First-principles data

| Compound | Symmetry | System | Method | Remark | Result | experiment |
|---|---|---|---|---|---|---|
| MnFe3Co3Pt | P4mm, No. 99 | - | r2SCAN meta-GGA | not the ground state | average DOS within approximately ±0.2 eV of the Fermi level 0.808 states/eV per atom; spin polarisation near the Fermi level -61.25 %; maximum atom-resolved spin moment 3.611 Bohr magnetons | - |
| PdTeI2 | P21/m, No. 11 | - | TPSS | doubtful: this method may have relaxed the cell to another structure than the given one | average DOS within approximately ±0.2 eV of the Fermi level 0.088 states/eV per atom | - |
| LaSn | Cmcm | +1.5% shear strain between [100] and [010] | r2SCAN meta-GGA | - | average DOS within approximately ±0.2 eV of the Fermi level 0.744 states/eV per atom; average Fermi velocity 3.529 10⁵ m/s; strain energy 0.644 meV atom⁻¹; shear stress 0.427 GPa | - |
| Ca2Ir4CdSi3 | P-4m2, No. 115 | - | N12-SX | - | average DOS within approximately ±0.2 eV of the Fermi level 0.233 states/eV per atom | - |
| ordered Ta0.5Nb0.5Mo4 | P4/m, No. 83 | under biaxial strain of -1% in the (100) plane | DFT (PBEsol) | - | average DOS within approximately ±0.2 eV of the Fermi level 0.508 states/eV per atom; strain energy 4.418 meV atom⁻¹; average in-plane stress (σxx + σyy)/2 (tensile > 0) -4.532 GPa | - |
| NpSb | P4/mmm, No. 123 | - | PBEsol+SOC | - | average DOS within approximately ±0.2 eV of the Fermi level 1.882 states/eV per atom; maximum atom-resolved spin moment 3.721 Bohr magnetons; highest atom-resolved orbital moment mL in absolute value 3.315 Bohr magnetons | NpSb (Fm-3m): ordered moment = 2.5 μB (for Np, 4.2 K) |
| DyHgPb | F-43m, No. 216 | - | HSE06 hybrid DFT | doubtful: the cells may be in different spin or electronic states, so their differences needn't come from the stated change | average DOS within approximately ±0.2 eV of the Fermi level 2.149 states/eV per atom; spin polarisation near the Fermi level -91.48 %; maximum atom-resolved spin moment 4.204 Bohr magnetons | - |
| CrPt4PdP | P4/mmm, No. 123 | - | DFT (PBEsol) | - | average DOS within approximately ±0.2 eV of the Fermi level 0.801 states/eV per atom; spin polarisation near the Fermi level 83.96 %; maximum atom-resolved spin moment 3.035 Bohr magnetons | - |
| Ti4CrN4 | I4/m, No. 87 | +3.6% (001) biaxial strain, out-of-plane dimension fixed | HISS | - | average DOS within approximately ±0.2 eV of the Fermi level 0.289 states/eV per atom; spin polarisation near the Fermi level 13.09 %; maximum atom-resolved spin moment 3.038 Bohr magnetons; strain energy 39.53 meV atom⁻¹; average in-plane stress (σxx + σyy)/2 (tensile > 0) 15.67 GPa | - |
| YScTi4Co2 | Pm, No. 6 | external pressure of 5 GPa | DFT (PBEsol) | - | average DOS within approximately ±0.2 eV of the Fermi level 1.210 states/eV per atom | - |
| ZrTaNb | P3m1, No. 156 | under biaxial strain of -1.2% in the (0001) plane | DFT (PBEsol) | - | average DOS within approximately ±0.2 eV of the Fermi level 1.333 states/eV per atom; average Fermi velocity 3.038 10⁵ m/s; strain energy 3.730 meV atom⁻¹; average in-plane stress (σxx + σyy)/2 (tensile > 0) -2.700 GPa | - |
| CrFe4Rh | F-43m, No. 216 | - | DFT-LDA | doubtful | average DOS within approximately ±0.2 eV of the Fermi level 0.949 states/eV per atom; spin polarisation near the Fermi level 29.29 %; Voigt–Reuss–Hill shear modulus 141.8 GPa; VRH Young's modulus 357.8 GPa; C11 415.9 GPa; C12 166.9 GPa | - |
| Ag4Au5Zn | P2/m | +1% uniaxial strain along [100], other dimensions held | HSE03+SOC | - | average DOS within approximately ±0.2 eV of the Fermi level 0.259 states/eV per atom | - |
| Mn2AlZn | P4/mmm, No. 123 | - | WC | - | average DOS within approximately ±0.2 eV of the Fermi level 0.590 states/eV per atom; average Fermi velocity 3.676 10⁵ m/s; spin polarisation near the Fermi level -38.95 %; maximum atom-resolved spin moment 2.712 Bohr magnetons | - |
| L10 NiFe | P4/mmm, No. 123 | sheared by +1.12% between the [100] and [001] axes | HSE06 hybrid DFT | - | average DOS within approximately ±0.2 eV of the Fermi level 0.371 states/eV per atom; spin polarisation near the Fermi level -48.38 %; maximum atom-resolved spin moment 3.041 Bohr magnetons | unstrained Fe0.5Ni0.5 (alloy, Fm-3m): ordered moment = 2.6 μB (for Fe, neutron diffraction and magnetometry) |
| VSn2Se6 | C2/m, No. 12 | - | vdW-DF-C09 | - | average DOS within approximately ±0.2 eV of the Fermi level 0.540 states/eV per atom; spin polarisation near the Fermi level 70.39 %; maximum atom-resolved spin moment 1.286 Bohr magnetons | - |
| Ru3CoAl4 | I4/mmm, No. 139 | under biaxial strain of +1.5% in the (110) plane | DFT (PBEsol) | - | average DOS within approximately ±0.2 eV of the Fermi level 0.683 states/eV per atom; strain energy 6.201 meV atom⁻¹; average in-plane stress (σxx + σyy)/2 (tensile > 0) 5.229 GPa | - |
| C15 TaV2 | Fd-3m | - | HLE17 | - | average DOS within approximately ±0.2 eV of the Fermi level 1.420 states/eV per atom | - |
| Cr6InP | Pm-3, No. 200 | - | r2SCAN meta-GGA | doubtful | average DOS within approximately ±0.2 eV of the Fermi level 0.696 states/eV per atom; C11 351.9 GPa; C12 123.8 GPa; Poisson's ratio (Hill) 0.274; polycrystalline P-wave velocity 6.652 km/s | - |
| HfTi2Ga4 | Immm, No. 71 | - | HISS | - | average DOS within approximately ±0.2 eV of the Fermi level 0.324 states/eV per atom | - |
| MgSnZnSe3 | P3m1, No. 156 | in the CdSnZnSe3 lattice | rMS-RPBEl | - | average DOS within approximately ±0.2 eV of the Fermi level 0.029 states/eV per atom | - |
| Mn3Sn | Pm-3m, No. 221 | - | DFT-LDA | not the ground state | average DOS within approximately ±0.2 eV of the Fermi level 1.181 states/eV per atom; average Fermi velocity 1.962 10⁵ m/s; spin polarisation near the Fermi level 54.12 %; maximum atom-resolved spin moment 1.634 Bohr magnetons | Mn3Sn (phase not stated): ordered moment = 3 μB (for Mn, approximate, non-collinear 120 degree order) |
| YIn4 | P21/m | - | r2SCAN meta-GGA | - | average DOS within approximately ±0.2 eV of the Fermi level 0.388 states/eV per atom | - |
| Nb4ZrFe5 | P4/mmm | at 6 GPa | WC | - | average DOS within approximately ±0.2 eV of the Fermi level 0.866 states/eV per atom; spin polarisation near the Fermi level 59.89 %; maximum atom-resolved spin moment 1.215 Bohr magnetons | - |